1. ScBiSb₂Te₆, 2D sheet, +0.5% biaxial strain in its plane: PBE (remark: doubtful) ionization potential 4.82 eV
2. Sn₂GeS₆, 2D sheet, on the lattice of Sn2GeSe6: LDA ionization potential 7.03 eV